Calculated properties

Calculations on a Sc(Hf)-W(Hf) pair in monoclinic hafnium oxide (P2₁/c, #14) (charge +2, spin 1/2, about C1 symmetry, nucleus: W with 7 O at 1.85 to 2.25 Å, part of the defect, 3.66 Å from the atom with the most spin) with PBEsol on HSE06 geometries yield an atomic spin population (Voronoi partitioning) of -0.004 electrons.
Calculations on Tc(Si) in 4H-silicon carbide (4H polytype, charge +1, spin 1, on the quasi-cubic site of Si, about C3v symmetry, nucleus: Tc with 4 C at 1.97 to 1.99 Å, part of the defect and with the most spin) with DFT-HSE06 yield an atomic spin population (Voronoi partitioning) of 1.572 electrons, a PAW-sphere s spin population of the atom of 0.010 electrons, a net p-electron spin within the atom's projector augmented-wave sphere of -0.006 electrons, a d-orbital spin population in the atom's PAW sphere of 1.460 electrons and a f-electron spin density integrated over the atomic PAW sphere of -0.001 electrons.